Calculated properties

formula	symmetry	case	method	remark	result
YCo₂B₂	Fddd	at the lattice parameters of YIr₂B₂	v2-sregTM	-	density of states within about 0.2 eV of the Fermi energy 0.545 states/eV per atom
InGa₂Se₄	P4̄2m	-	LDA	doubtful: it relaxed to a cell whose proportions differ from the given one's by over 8%	density of states within about 0.2 eV of the Fermi energy 0.362 states/eV per atom
Sc₂Zn	I4/mmm	at the lattice parameters of Sc₂Ag	r²SCAN	-	density of states within about 0.2 eV of the Fermi energy 1.279 states/eV per atom; average Fermi velocity 2.063 10⁵ m/s
SrMg₆Al₂	P4/mmm	-	N12-SX	doubtful	density of states within about 0.2 eV of the Fermi energy 0.307 states/eV per atom
Zr₂RuPt₃Si₄	P4̄m2	at p = 20 GPa	WC	-	density of states within about 0.2 eV of the Fermi energy 0.327 states/eV per atom
LuInSn2	P4/nmm	+4.5% shear strain between [110] and [001]	optB86b-vdW	-	density of states within about 0.2 eV of the Fermi energy 0.475 states/eV per atom
Ti₂ReGa₂	P4/mbm	-	SCAN	-	density of states within about 0.2 eV of the Fermi energy 0.352 states/eV per atom
RuCo₅Cu₂	Immm	+1.5% [001]/[100] shear strain	r²SCAN	-	density of states within about 0.2 eV of the Fermi energy 0.756 states/eV per atom; degree of spin polarisation around EF -51.47 %; largest local magnetic moment (spin contribution) 1.969 Bohr magnetons; E(ε) − E(0) 0.925 meV/atom; shearing stress 1.701 GPa